Simulation summary

1. alpha-gallium(III) nitride, mercury-on-gallium substitution, q = 0, S = 1/2, approximate Cs symmetry: DD-PBE0 on HSE06 geometries summed spin population Σρ(Ga) -0.01 electrons, summed spin population Σρ(Hg) 0.08 electrons, summed spin population Σρ(N) 0.93 electrons